formula & space group & system & method & result & experiment \\
\hline
strontiofluorite (strontium fluoride) & - & - & PBEsol & lowest optical phonon at the zone centre (negative if imaginary) 213.6 cm⁻¹; mean electronic relative permittivity 2.280; long-wavelength refractive index (mean over directions) 1.510; birefringence (extraordinary less ordinary index) 0.000 & electronic permittivity = 2.07 (fluorite, 80 K), refractive index = 1.44 \\
zinc-blende gallium arsenide & F$\bar{4}$3m & -3% [111] uniaxial strain & PBE & lowest optical phonon at the zone centre (negative if imaginary) 254.2 cm⁻¹ & - \\
SnPtS4 & P-3m1 & - & LDA & lowest optical phonon at the zone centre (negative if imaginary) 44.05 cm⁻¹ & - \\
rhombohedral ZnSnN$_2$ (zinc tin nitride) & R3m & same cell size and shape as ZnGeN$_2$ & r²SCAN & lowest optical phonon at the zone centre (negative if imaginary) 60.88 cm⁻¹ & - \\
trigonal B$_2$AlP$_2$As & P3m1 & - & PBE & lowest optical phonon at the zone centre (negative if imaginary) 102.7 cm⁻¹; mean electronic relative permittivity 10.15 & - \\
tetragonal NbP (niobium phosphide) & I4$_1$md & - & PBE & lowest optical phonon at the zone centre (negative if imaginary) 179.4 cm⁻¹ & - \\
Ru7Co & P4/mmm & - & MACE-MPA-0 (machine-learned potential) & lowest optical phonon at the zone centre (negative if imaginary) 115.5 cm⁻¹ & - \\
orthorhombic Al$_4$P$_2$AsSb & Pmm2 & -1% [010] uniaxial strain & GFN1-xTB (tight binding) & lowest optical phonon at the zone centre (negative if imaginary) 28.63 cm⁻¹ & - \\